Calculated properties

compound; symmetry; case; method; enthalpy of formation [eV per atom]
Zr3Ta2C5; R-3m, rhombohedral; -; r2SCAN; -0.92
Pd2TlTe; P-6m2, hexagonal; -; r²SCAN+rVV10; -0.29
half-Heusler ScPdSb; F-43m; -; r2SCAN; -1.14
ZrTaC; C2/m, monoclinic; -; r2SCAN; -0.66
PrBeN; Cmcm; -; r²SCAN+rVV10; -1.10
Dy2Ho2Ir3; R-3m, rhombohedral; -; r2SCAN; -0.95
YRh6Sb4; P-6m2, hexagonal; -; r2SCAN; -0.64
hafnium molybdate; P-31m, trigonal; without spin polarization; r²SCAN+rVV10; -2.56